Computed values

HSE run on elpasolite Cl6Cs2NaY, (111)-oriented surface, terminated by half a layer of Na over CsCl3, from the bulk band edges finished: VBM depth below vacuum = 6.88 eV
HSE run on Hf3GeO8 [I-42m], V on Hf's site, site 4d at 0 0.5 0.25 finished: transition level ε(3-/2-) measured from the VBM = 5.76 eV, transition level ε(3-/2-) measured down from the CBM = 0.62 eV
HSE run on 6H-Ba3O9Ru2Y, (10-10)-oriented surface, terminated by half a layer of Ba2Y2 over O, from the bulk band edges finished: VBM depth below vacuum = 2.76 eV
r²SCAN with HSE06 band edges run on cubic AlP, V_Al (remark: further charges may be stable) finished: emission linewidth at 300 K for electron capture by the 0 charge state = 0.34 eV
r²SCAN+rVV10 run on inverse perovskite OSnSr3, (111)-oriented surface, terminated by Sr3Sn over O finished: work function φ = 3.14 eV
HSE run on alpha-MgO4S, (111)-oriented surface, terminated by half a layer of Mg over O, 2 O, S and MgO, from the bulk band edges finished: VBM depth below vacuum = 9.30 eV
r²SCAN run on N5ScZr4 [I4/m, no. 87], paired Sc-on-Zr and Zr-on-Sc antisites, charge: 0 finished: antisite pair formation energy (nearby sites) = 0.06 eV
r²SCAN with HSE06 band edges run on CaSeO4 [I41/a], interstitial H finished: emission bandwidth at 300 K for hole capture by a center of charge 0 = 0.84 eV
r²SCAN with HSE06 band edges run on AgAlCd2O4 [I-42m, no. 121], V_Al finished: number of unpaired electrons per defect of charge +2 = 1, number of unpaired electrons per defect of charge +1 = 2, number of unpaired electrons per defect of charge 0 = 1
r²SCAN with HSE06 band edges run on marcasite-type OsTe2, Sb_Te, at the chemical potential limit most favorable to the defect (remark: further charges may be stable) finished: defect formation energy at mid-gap = 0.14 eV
r²SCAN+rVV10 run on K4P2PdS8 [P-1, no. 2], neutral V_S, Wyckoff 2i, x = 0.22, y = 0.53, z = 0.82, sulfur-rich growth finished: formation energy = 1.47 eV
r²SCAN run on AuRuSc2 [P4/mmm, no. 123], (100)-oriented surface, terminated by RuAu over 2 Sc finished: work function φ = 4.28 eV
HSE run on alpha-quartz GeO2 [P3_121, no. 152], Hf_Ge-Y_Ge associate (remark: Hf_Ge–Y_Ge(-1) is lower with its parts further apart; Y_Ge can rearrange into a lower defect) finished: binding energy E_b (Hf_Ge^× + Y_Ge′ -> (Hf_Ge-Y_Ge)′, > 0 is attractive) = -0.23 eV
r²SCAN with HSE06 band edges run on CaGeO3 [P-1, no. 2], N_O, 2i site at (0.2, 0.98, 0.38), under the growth conditions most favorable for the defect (remark: further charges may be stable) finished: ΔE_f(q = 0) with the Fermi energy at the VBM = 2.71 eV, ΔE_f(q = -1) with the Fermi energy at the VBM = 5.06 eV
HSE run on AgIn3P2Se2 [P-4m2], (114) surface, ending in AgIn3P2Se2 over AgIn3P2Se2, from the bulk band edges finished: electron affinity χ = 4.67 eV
HSE run on AsPSiZn [I2_12_12_1, no. 24], Si_Zn finished: transition level ε(+/2+) measured from the VBM = 1.23 eV, transition level ε(+/2+) measured down from the CBM = 0.59 eV, transition level ε(0/+) measured from the VBM = 1.49 eV, transition level ε(0/+) measured down from the CBM = 0.32 eV